Calculated properties

crystal, space group, system, theory, remark, result
TaHf₂SSe₅, -, "neutral S-on-Se antisite defect (site 2 of 5) in a sheet, 27-atom cell", r²SCAN+D3(BJ)+SOC, doubtful, D(E) averaged from about 0.4 eV below to about 0.4 eV above EF 0.370 states/eV per atom
trigonal Hf₆CN, No. 149, -, DFT-r2SCAN, -, V/N 17.7 Å^3/atom